First-principles data

Task: estimate the DFT (r2SCAN) result for the Σ89 (13 3 0)[001] symmetric tilt grain boundary in bcc W.
Answer: shortest tungsten-tungsten distance 2.54 Å